Calculated properties

Crystal	Symmetry	Method	Remark	Bulk modulus [GPa]
NaAg3ZrSe3S	R3m	MACE-MPA-0 (machine-learned potential)	-	30
Cs3KRb2S6	Imm2	GGA-PBEsol	-	15
ZrFeRhGa	F-43m	GGA-PBEsol	-	199
Cd2ZnHgSe2Te2	Cm	Stillinger-Weber (force field)	-	49
SrPtAl3	Fmm2	PET-OMAD-S (machine-learned potential)	-	73
YSc2Pd3	P4/mmm	GGA-PBEsol	-	114
PbSnSSe	R-3m	GGA-PBEsol	-	57
ordered SiTe1.5S0.5	P1	r2SCAN+D3(BJ)	-	13
FeAuSb4	P2_1/c	r²SCAN	-	85
Y2Sc3	I4/mmm	PET-OMAD-S (machine-learned potential)	-	44
ordered ZnS0.8Te0.2	I-4	GGA-PBEsol	-	71
NbNi	P4/nmm	r²SCAN	-	204
NiAg3Cu2Al8	Pm	SevenNet-0 (machine-learned potential)	doubtful: it relaxed to a cell whose proportions differ from the given one's by over 8%	59
Cs2K2CdAs2	R-3m	HSE	-	14
Y2HfZrZn12	P-6m2	PET-OMat-S (machine-learned potential)	-	84
TiVRuSn	F-43m	MACE-MPA-0 (machine-learned potential)	-	173
PdAu5In2	Pbam	PET-MAD-S 1.6 (machine-learned potential)	-	107
Mg5STeSe3	Cm	PET-MAD-S 1.6 (machine-learned potential)	-	46
Sr5N2Se2	C2/m	r²SCAN	-	48
In4Al2P3Sb3	R3	PET-OMAD-S (machine-learned potential)	-	54
Ba4Cu3	C2/m	HSE	-	15
BaCo2Ga5	Immm	GGA-PBEsol	-	65
In2SbTe	P4/mmm	GGA-PBEsol	-	53
Mg4Ga2BiSbN8	Pm	GGA-PBEsol	-	128
MgHg2S3	Cm	r²SCAN	-	59
Ba4Sr3CaBi4	I-42m	PET-OMat-S (machine-learned potential)	-	21
Pt4Ag5	I4/mmm	SevenNet-l3i5 (machine-learned potential)	-	149
PtAuSn4	P4/mmm	GGA-PBEsol	-	91
Sr3HfAl2O9	P-3m1	HSE	-	163
Zr6AlAs2	P-62m	PET-OMat-S (machine-learned potential)	-	113
Li4ScIn3Te8	C2/m	GGA-PBEsol	-	42
Mg2CdHgTeSe3	P1	r²SCAN	-	47